Simulation summary

the gas-phase reaction La(NEtMe)3 + NH3 → La(NH2)(NEtMe)2 + HNEtMe / r2SCAN-D4//PBE0-D3(BJ) (remark: not checked against measurements) / ΔrH(298 K): 3.5 kJ/mol